formula, symmetry, case, theory, VBM-referenced binding energy (BE) [eV], core-level shift [eV], initial-state BE shift [eV], final-state relaxation component of ΔBE [eV]
tantalum nickel sulfide (Ta2Ni3S8), Pbam, "Ni(2p) photoemission peak, reference: NiAl, in space group 221", DFT-r2SCAN, 853.07, 0.27, -0.09, 0.35